Simulation summary

| Formula | Space group | System | Functional | Remark | Result |
|---|---|---|---|---|---|
| (101)-oriented HfV2Ga4 surface | I4/mmm | 12.0 Å film | PBEsol | - | near-Fermi-level density of states (DOS, window half-width ≈ 0.2 eV) 0.671 states/eV per atom |
| (111)-oriented Cu2P surface | Fm-3m | 6.2 Å film | BLYP | - | near-Fermi-level density of states (DOS, window half-width ≈ 0.2 eV) 0.821 states/eV per atom |
| (100)-oriented CaPdAgSi2 surface | I-4m2 | 10.5 Å film | PBEsol | - | near-Fermi-level density of states (DOS, window half-width ≈ 0.2 eV) 0.522 states/eV per atom |
| Sc2NiAs | Amm2 | - | r²SCAN+rVV10 | - | near-Fermi-level density of states (DOS, window half-width ≈ 0.2 eV) 0.514 states/eV per atom; Fermi-surface average of v_F 3.106 10⁵ m/s |
| Ti3W4 | R-3m | - | WC | - | near-Fermi-level density of states (DOS, window half-width ≈ 0.2 eV) 1.137 states/eV per atom |
| NbPd2 | I4/mmm | (110) surface, 4.7 Å film | SCAN+rVV10 | - | near-Fermi-level density of states (DOS, window half-width ≈ 0.2 eV) 0.808 states/eV per atom |
| (10-11)-oriented AlB2-type CrB2 surface | - | 9.6 Å film | LDA | - | near-Fermi-level density of states (DOS, window half-width ≈ 0.2 eV) 0.485 states/eV per atom; maximum atom-resolved spin moment 0.000 μ_B |
| AuAg4Sn | Amm2 | - | HSE06 | - | near-Fermi-level density of states (DOS, window half-width ≈ 0.2 eV) 0.222 states/eV per atom |
| (11-20)-oriented Cr2GaC surface | R-3m | 4.3 Å film | r2SCAN | - | near-Fermi-level density of states (DOS, window half-width ≈ 0.2 eV) 0.685 states/eV per atom; spin polarization P close to the Fermi level 21.45 %; maximum atom-resolved spin moment 2.032 μ_B |
| (010)-oriented MnPt2Zn8 surface | Immm | 3.5 Å film | HSE06 | not the ground state | near-Fermi-level density of states (DOS, window half-width ≈ 0.2 eV) 0.424 states/eV per atom; maximum atom-resolved spin moment 4.585 μ_B |
| TaNi2Te3 | P21/m | sheet, 1 layer | MS1 | - | near-Fermi-level density of states (DOS, window half-width ≈ 0.2 eV) 0.384 states/eV per atom |
| (110)-oriented Ta5Rh surface | P4/mmm | 4.6 Å film | r²SCAN+D3(BJ)-ATM | - | near-Fermi-level density of states (DOS, window half-width ≈ 0.2 eV) 1.296 states/eV per atom |